First-principles data

RPBE predicts that AgCd (P4/mmm) has a density of states N(E) averaged over approximately E$_F$ ± 0.2 eV of 0.277 states/eV per atom and a Fermi-surface average of v$_F$ of 13.98 10⁵ m/s.
DFT (LDA) predicts that NiO (Fm$\bar{3}$m) (-1.6% biaxial strain in the (110) plane) (remark: not the ground state) has a density of states N(E) averaged over approximately E$_F$ ± 0.2 eV of 0.986 states/eV per atom, a Fermi-surface average of v$_F$ of 3.999 10⁵ m/s and a largest on-site spin moment of 0.000 μ_B. As measured, unstrained NiO (Fm-3m) has an ordered moment of 2 μB (for Ni, bulk).
DFT-PBEsol predicts that NbN (P6$_3$/mmc) (on the lattice of HfN) has a density of states N(E) averaged over approximately E$_F$ ± 0.2 eV of 0.311 states/eV per atom.
DFT-PBE predicts that La$_2$RuAlO$_6$ (I4/m) (+1.5% biaxial strain in the (001) plane) has a density of states N(E) averaged over approximately E$_F$ ± 0.2 eV of 0.397 states/eV per atom, a near-E$_F$ spin polarization of -90.47 % and a largest on-site spin moment of 0.541 μ_B.